compound; symmetry; theory; result
orthorhombic CrRhAs2; No. 31; r2SCAN; "on-site magnetic moment m_Cr 2.71 Bohr magnetons; on-site magnetic moment m_Rh -0.05 Bohr magnetons"
hexagonal CeHBrCl; No. 187; r²SCAN+rVV10; highest spin moment in any atom-centred sphere 0.93 Bohr magnetons
tetragonal CsAcF4; No. 123; r2SCAN; electron effective mass m* 0.56 m_0
LaPd6Sb3; P1; r2SCAN; electronic density of states N(E_F) with SO coupling 0.45 per eV per atom
orthorhombic Ag4Au3In; No. 71; r2SCAN; resistivity–mean free path product along the worst axis 15.6 ×10⁻¹⁶ Ω m²
monoclinic Na2TlRuCl8; No. 10; HSE06; size of the largest magnetic moment inside any ruthenium atomic sphere 0.75 Bohr magnetons
triclinic AmSe2I2; No. 2; r²SCAN+rVV10; "average Bader charge of Am 1.63 e; average Bader charge of Se -0.30 e; average Bader charge of I -0.52 e"
monoclinic RbPO3; No. 14; r2SCAN; electron effective mass m* 0.49 m_0
Pd2Zn2In; P4/mbm; r2SCAN; "unscreened Drude plasma energy 6.15 eV; lowest principal unscreened plasma frequency 5.46 eV; energy of the lowest-lying plasmon 13.10 eV; Q_LSP (−ε′/ε″) at 633 nm 0.74; solar-weighted absorptance of an optically thick sample 35 %; daylight transmittance of a 10 nm film 32 %"
monoclinic InRuO4; No. 13; r2SCAN; "G 75.3 GPa; modulus of elasticity 199 GPa; Poisson coefficient 0.32; volumetric mass density 6.65 g/cc; modulus of hydrostatic compression 187 GPa; A_U 0.44"
tetragonal Sc5RhAu4; No. 123; r2SCAN; "closest Sc–Rh contact distance 2.82 angstrom; closest Sc–Au contact distance 2.91 angstrom"
cubic Ni3Al7; No. 229; r2SCAN; "unscreened Drude plasma energy 4.18 eV; energy of the lowest-lying plasmon 17.16 eV; solar-weighted absorptance of an optically thick sample 40 %; daylight transmittance of a 10 nm film 15 %; absorptive part ε_2 of the interband dielectric function averaged from 800 to 2500 nm 37"